First-principles data

ordered In$_{0.5}$Al$_{0.25}$Ga$_{0.25}$P$_{0.5}$As$_{0.5}$ [Pm], 3 + 3 superlattice | GFN1-xTB (tight binding) | V/N: 23.8 Å³ per atom